Computed values

PBEsol predicts that monoclinic PbMg2CdZn2Se6 (Cm) (remark: doubtful: the cell and its end members may not have kept one structure) has an energy of mixing from PbCd3Zn2Se6 and PbMg3Zn2Se6 in the Cm structure of 4.837 meV/atom.